{"compound": "MgTi2O4", "space_group": "Cmcm, no. 63", "method": "DFT (r2SCAN)", "E_f [eV per atom]": -3.07}
{"compound": "Nb2CN", "space_group": "Pmma, no. 51", "method": "DFT (r2SCAN)", "density of states N(E) averaged over approximately EF ± 0.2 eV [states/eV per atom]": 0.453}